Calculated properties

α-cristobalite SiO2(101) with 4.9 single silanols per nm², band of the symmetric Mo-Cl stretch of Cl bonded to Mo (one mode per cell) at the reacting site before the step O-MoCl4* + NH3 → O-MoCl3(NH2)* + HCl (earlier: MoCl5 binds at O-H and loses Cl as HCl), 1.6 nm² cell by rev-vdW-DF2 (remark: such values missed their lab check in r2SCAN+rVV10) => harmonic frequency 392 1/cm